Simulation summary

| crystal | space group | system | method | remark | result |
|---|---|---|---|---|---|
| SF6 on clean Cu2O(111) | - | intact molecule, surface coverage 0.81 nm^-2 | HSE06-D3//r2SCAN+rVV10 | not checked against measurements; at best metastable, as a reacted form is lower in r2SCAN+rVV10 | electronic adsorption energy ΔE_ads, exothermic negative -0.33 eV |
| interstitial H in amorphous In2O3 (in cells of 150 atoms) | - | averaged across sites, E_F at the CBM, relative to half the H2 energy | DFT (r2SCAN) | a learned potential made the glass; not checked against measurements | E_form, charge state +1 -1.44 eV; defect formation energy ΔE_f(q = -1) with q = -1 limited to hydride geometries 1.90 eV |
| reaction Ru(cymene)(tmm)* → Ru(cymene)* + tmm* on Ru(0001) precovered with 7.5 NH per nm² | - | 1.59 nm² cell, cymene: p-cymene, tmm: trimethylenemethane | harmonic transition-state theory on rev-vdW-DF2 | this method missed its lab check on clean surfaces' barriers; the layer has a lower arrangement that the search missed; the layer rearranges into a lower form than its reference; only an estimate, as no saddle converged; may be too fast, as any rise to the separated fragments isn't counted | log10 of the forward rate constant in s⁻¹ at 200 °C -16.0; log10 of the forward rate constant in s⁻¹ at 300 °C -11.2; log10 of the forward rate constant in s⁻¹ at 400 °C -7.9; log10(reaction probability per collision from the gas) at 300 °C, site blocking by the layer ignored -21.5 |
| a-InZnO (In:Zn = 1:3) | - | Zn atom (bonded to 4 O; 3.36 Å from the defect) at an O vacancy holding one H (charge +1; as H on metal; the missing O was bonded to 4 Zn; nearest metals Zn at 1.9 Å, Zn at 2.0 Å, Zn at 2.1 Å, Zn at 2.7 Å and Zn at 3.4 Å) | HSE06 on r2SCAN geometries | such values missed their lab check; a learned potential made the glass | C_Q(⁶⁷Zn) 31.7 MHz |
| cubic HfC | Fm-3m, No. 225 | Al diffusion via vacancies, occupying the Hf lattice site, associated with a missing Hf atom | RPBE on r2SCAN geometries | the same calculation in r2SCAN missed its lab check; a lower path may be missing | activation energy for diffusion with a frozen-in vacancy concentration 3.54 eV |
| Zn_Hf near the a-HfO2/a-InGaZnO4 interface | - | at a depth of 1.3 Å in amorphous HfO2 from interface 2, 6-fold coordinated by O | HISS | one site in one model; shallow levels aren't counted; includes a wider rearrangement of the stack | thermodynamically stable charge state with E_F at the valence band maximum of amorphous InGaZnO4 2 e; thermodynamically stable charge state for E_F at the a-InGaZnO4 CBM -2 e |
| TiSi2(131) surface step SiH2Br2(ad) → SiH2Br(ad) + Br(ad) (Strukturbericht C54, Si/Ti-terminated, cell edges a < b < c) | - | - | harmonic transition-state theory on r2SCAN+rVV10//rev-vdW-DF2 | the same calculation in rev-vdW-DF2 missed its lab check on barriers; an adsorbate has partly split; it probably has a faster way to split | log10 of the forward rate constant in s⁻¹ at 200 °C 12.0; log10 of the forward rate constant in s⁻¹ at 300 °C 12.1; log10 of the forward rate constant in s⁻¹ at 400 °C 12.1 |
| a-InGaO (In:Ga = 1:2) | - | O atom (bonded to 3 Ga; 3.21 Å from the defect) at an O vacancy (charge +2; the missing O was bonded to 1 In and 2 Ga; nearest metals Ga at 2.4 Å, In at 2.5 Å, Ga at 2.5 Å, In at 3.1 Å and Ga at 3.6 Å) | LAK on r2SCAN geometries | such values missed their lab check; a learned potential made the glass; includes a lasting rearrangement of the glass | oxygen-17 quadrupolar coupling C_Q 4.83 MHz |
| α-cristobalite SiO2(101) at a hydroxyl coverage of 4.9 nm⁻² (one OH per silanol Si) | - | reaction O-Al(NMe2)2* + H2O → O-Al(NMe2)(OH)* + HNMe2 (co-reactant's ligand exchange; following O-H* + Al(NMe2)3 → O-Al(NMe2)2* + HNMe2; the grafted Al is bonded to one O and one OH of the surface), slab area 1.63 nm² per cell | RPBE//r2SCAN+rVV10 | not checked against measurements; includes a rearrangement of the surface | adsorption energy E_ads of the reactant (negative = exothermic) -0.42 eV |
| Ga vacancy near the SiO2/GaN interface, polar faces | - | 3.3 Å deep in GaN from interface 1, the Ga-polar (0001) face of GaN in contact with SiO2, 4-fold N coordinated | TASK | one site in one model; the defect moves or rebonds away from this site; the same calculation in HSE06 missed its lab check | Fermi level position above the GaN VBM where the stable charge state changes between +3 and +2 0.80 eV; Fermi level position above the GaN VBM where the stable charge state changes between +2 and 0 0.00 eV |
| amorphous InGaZnO4 generated with a cooling rate of 3 K/ps | - | Zn atom (bonded to 4 O; 3.59 Å from the defect) at an O vacancy holding one H (charge +1; as H on metal; the missing O was bonded to 1 In, 1 Ga and 1 Zn; nearest metals Zn at 1.8 Å, In at 2.0 Å, Ga at 2.5 Å, Ga at 3.3 Å and In at 3.7 Å) | DFT (r2SCAN) | such values missed their lab check; a learned potential made the glass | C_Q(⁶⁷Zn) 22.4 MHz; asymmetry parameter η of the electric field gradient tensor 0.52 |
| rutile TiO2 | P42/mnm, No. 136 | Pd substitutional on Ti (Pd_Ti), charge +1, spin 1/2, about C1 symmetry, nucleus: Pd with 6 O at 1.94 to 1.98 Å, part of the defect, 1.94 Å from the atom with the most spin | DD-PBE0 on HSE06 geometries | a lower, rearranged state exists | local spin population from Voronoi analysis 0.117 electrons |
| monoclinic HfO2 | P21/c, No. 14 | Al substitutional on Hf next to a Lu substitutional on Hf (Al_Hf–Lu_Hf), charge -2, atom: O with 1 Al at 1.86 Å, 1 Hf at 2.07 Å and 1 Lu at 2.21 Å, 1.9 Å from the defect | HSE06 ΔSCF on r2SCAN geometries | such values missed their lab check | O 1s binding energy shift with respect to the corresponding site in the pristine bulk -0.99 eV; O 1s binding energy minus its site-averaged value in the defect-free lattice -1.25 eV |
| gas-phase reaction CoCp2 + Si(NH2)4 → Co(NH2)Cp + Si(NH2)3(cyclo[CHCHCHCHCH]) | - | second reactant: a molecular model of an amino group; surface modeled: silicon nitride | PW6B95-D3(BJ)//ωB97X-D3(BJ) | not checked against measurements | ΔH_r(T = 298 K) 180.7 kJ/mol |
| a-Al2O3-coated a-InGaZnO4 | - | O atom (bonded to 1 H at 0.97 Å and 2 In at 2.15 to 2.22 Å; bonded to the added H; 6.9 Å into the amorphous InGaZnO4 from the interface) at W on Ga's site with added H (charge +4; 6.7 Å into the amorphous InGaZnO4 from the interface) in a stack | hybrid DFT (HSE06) | one small model of the interface; includes a wider rearrangement of the stack | oxygen partial atomic charge (IAO scheme, ground state) -0.80 e |
| a P vacancy with added F near the interface of Al2O3 on In-terminated InP(001) | - | 2.0 Å into the InP from interface 1, the upper cation-terminated (001) face of InP against Al2O3 | DFT (r2SCAN) | one site in one model; includes a wider rearrangement of the stack; its depth differs with its charge; the same calculation in HSE06 missed its lab check | Fermi level position above the InP VBM where the stable charge state changes between +2 and 0 0.10 eV |